DFT results

## amorphous Al$_{2}$O$_{3}$ with 7.2 OH groups/nm², surface Al atom (bonded to 4 O, and to N of the adsorbate; 1.7 Å below the adsorbate-free surface's top heavy atom) beside intact adsorbed Mo(NtBu)2(NMe2)2, coverage 0.45 per nm²
r²SCAN+rVV10 results
remark: one small patch, and a learned potential made the glass; the surface is metastable, as it has a lower form; at best metastable, as a reacted form is lower; a bond of the surface opens
shortest Al–O bond: 1.82 angstrom
length of the longest aluminum–oxygen bond: 1.99 angstrom
substrate–adsorbate bond distance d(Al–N): 2.03 angstrom

## amorphous-phase La$_{2}$Si$_{2}$O$_{7}$, reaction Si-O + HBr → Si-Br + H-O of one molecule with one Si-O bond, at one 1.7 Å bond picked for a low product, with the attacked Si bonded to 4 O, and the leaving O to 2 Si at an angle of 140° to the bond
PBE0-D3(BJ) on r²SCAN+rVV10 geometries results
remark: the same calculation in r2SCAN+rVV10 missed its lab check on reaction energies; a learned potential made the glass; other bonds change too; the search is unsure in glasses with a metal; the molecule splits at another bond first
E(product) − E(empty glass) − E(free molecule): -0.61 eV

## SiH$_{3}$ adsorbed at Ni/Si-terminated NiSi(111) with 1.3 nm⁻² of pre-adsorbed iPr-amd, 1.54 nm² cell, iPr-amd: N,N'-diisopropylacetamidinate
optB88-vdW//rev-vdW-DF2 results
remark: the same calculation in rev-vdW-DF2 missed its lab check on clean surfaces; the clean surface's cell may differ in width
change in adsorption energy relative to the clean surface (positive = weaker binding): 0.09 eV

## 3C-SiC (F$\bar{4}$3m), native Si interstitial, 3C polytype, charge +3, spin 1/2, about C3v symmetry, nucleus: C with 4 Si at 1.87 to 1.89 Å, 5.65 Å from the atom with the most spin, mean of 4 alike
PBEsol on HSE06 geometries results
remark: the cell is far too small for this state
A$_{iso}$(¹³C): 17.7 MHz
b(¹³C) (where A∥ = a + 2b): 0.03 MHz
integrated spin magnetization in the atom's Voronoi volume: 0.003 electrons

## amorphous Ga-Zn oxide (Ga:Zn = 1:5), O vacancy holding one H (charge 0; as H on metal; the missing O was bonded to 2 Ga and 1 Zn; nearest metals Ga at 1.9 Å, Ga at 2.1 Å, Zn at 2.5 Å, Zn at 2.8 Å and Zn at 2.8 Å)
HSE06 results
remark: not checked against measurements; a learned potential made the glass; it may ionize in a larger cell
energy above the average of the two neighbouring charge states (positive values indicate a form that is never stable): 1.09 eV

## layer-doped Pca21 HfO$_{2}$ (Y cation fraction 12.5%, adjacent cation planes parallel to the ab plane filled in succession, charge compensated by vacancies on 3.12% of the O sublattice), stress-free, Hf28Y4O62 cell, uniform polarization reversal with oxygen crossing the cation planes, through Pbcm
r²SCAN+rVV10 results
remark: not checked against measurements; a more distorted form of the stress-free polar phase is lower; includes an atom's hop to another site
energy barrier for polarization reversal: 173.5 meV per formula unit
reaction energy of polarization switching, E$_{final}$ − E$_{initial}$, without dopant rearrangement: 21.1 meV per formula unit
spontaneous polarization P$_{s}$ (half the switched charge along c): 71.6 μC cm⁻²

## rock-salt CaO with 4 Be for Ca in 16 formula units, one quasi-random cell, stress-free, space group P1, pseudocubic axes a ≤ b ≤ c
GGA-PBEsol results
remark: the same calculation in r2SCAN+rVV10 missed its lab check
frequency of the a-polarised soft phonon: 356 cm^-1
frequency of the soft mode polarized along b: 348 cm^-1
soft TO mode frequency for E ∥ c: 319 cm^-1
relative contribution of the soft mode to the lattice dielectric constant along a: 0.07
b-axis soft-mode contribution normalized to the b-axis ionic dielectric constant: 0.07
fractional soft-mode contribution to ε$_{ion}$ along c: 0.12

## the reaction CH3CH(CH3)OH* → CH3C(CH3)OH* + H* on Ir(111) precovered with 2.9 CH2CHCH2 per nm², 1.03 nm² cell
harmonic transition-state theory on optB88-vdW//rev-vdW-DF2 results
remark: the same calculation in rev-vdW-DF2 missed its lab check on clean surfaces' barriers; the layer rearranges into a higher form than its reference, and a lower one may exist; may be too fast, as any rise to the separated fragments isn't counted
log10 of the forward rate constant in s⁻¹ at 200 °C: 2.1
log10 of the forward rate constant in s⁻¹ at 300 °C: 4.0
log10 of the forward rate constant in s⁻¹ at 400 °C: 5.3
log10 of the reactive sticking probability at 300 °C, assuming no blocking by the layer: -8.1